Simulation summary

α-cristobalite SiO2(101) with 2.4 OSiMe3 and 2.4 OH per nm², C atom (in C7H6O; bonded to H and 2 C; one of 5 alike) of reacted benzaldehyde (turned into C8H9O (with CH3 from the slab, on Si)), coverage 0.61 per nm² by r2SCAN ΔSCF on r2SCAN+rVV10 geometries (remark: not checked against measurements; one of several forms of this termination; other products may be lower) → core-level C 1s binding-energy shift (relative to C bonded to H and 2 C in gaseous benzaldehyde, a mean over 5 such atoms) -1.62 eV, initial-state part of the C 1s shift (relative to C bonded to H and 2 C in gaseous benzaldehyde, a mean over 5 such atoms) -0.81 eV, final-state (screening) part of the C 1s shift (relative to C bonded to H and 2 C in gaseous benzaldehyde, a mean over 5 such atoms) -0.81 eV
α-Al<sub>2</sub>O<sub>3</sub>, complex of a C dopant on an Al site and a Zr dopant on an Al site, charge +2, atom: C with 3 O at 1.30 Å, part of the defect by HSE06 ΔSCF on r2SCAN geometries (remark: such values missed their lab check) → C 1s core-level binding energy shift relative to substitutional C on the Al site in charge state +1 0.28 eV
hydroxylated monoclinic (-111) HfO<sub>2</sub> with surface densities of 2.3 × 10¹⁴ cm⁻² terminal OH, 2.3 × 10¹⁴ cm⁻² bridging OH and 2.3 × 10¹⁴ cm⁻² H<sub>2</sub>O, C atom (in C4H10AlO; bonded to 3 H and C; one of 2 alike) of the adsorbed product of the step O-H* + AlMe2(OiPr) → O-AlMe(OiPr)* + CH4, θ = 0.76 nm⁻² by r2SCAN ΔSCF on r2SCAN+rVV10 geometries (remark: not checked against measurements; the product may have lower forms) → C 1s core-level shift with respect to C bound to 3 H and one C in gas-phase dimethylaluminum isopropoxide (DMAI) -0.64 eV, initial-state part of the C 1s shift (relative to C bonded to 3 H and C in gaseous AlMe2(OiPr)) 0.45 eV, C 1s final-state (relaxation) shift relative to C bonded to 3 H and C in gas-phase DMAI -1.09 eV
SiO<sub>2</sub> on the polar planes of SiC (4H polytype), C atom (bonded to 3 Si at 1.77 to 1.78 Å; 2.1 Å from the defect's centre; 5.7 Å into the 4H-SiC from the interface at the C face (000-1) of 4H-SiC) (the higher in binding energy of 2 such) at a Si vacancy (charge -3; spin moment 1 μB; 6.4 Å into the 4H-SiC from the interface at the C face (000-1) of 4H-SiC) in a stack by HSE06 ΔSCF (remark: atoms' shifts narrowly missed their lab check; one small model of the interface; the mean of any spin-split line) → E<sub>B</sub>(C 1s, with defect) − E<sub>B</sub>(C 1s, same atom without defect) -3.10 eV
4H-SiC, Tc dopant on a Si site, 4H polytype, charge -1, on the Si site with 4 C at 1.89 to 1.90 Å, atom: C with 3 Si at 1.83 Å and 1 Tc at 2.03 Å, 2.0 Å from the defect by HSE06 ΔSCF on r2SCAN geometries (remark: such values missed their lab check) → C 1s XPS chemical shift vs. the equivalent site in the defect-free crystal -1.06 eV, ΔE<sub>B</sub>(C 1s) relative to the perfect-crystal C site average -1.08 eV